DFT results

compound	symmetry	system	functional	remark	result
ilmenite-type ZnTiO3	-	niobium atom occupying a titanium lattice site (NbTi)	r2SCAN with HSE06 band edges	-	emission bandwidth at 300 K for hole capture by a center of charge 0 0.55 eV
rutile SnO2	P42/mnm	Ba on Sn's site	r2SCAN with HSE06 band edges	further charges may be stable	emission bandwidth at 300 K for hole capture by a center of charge -2 0.42 eV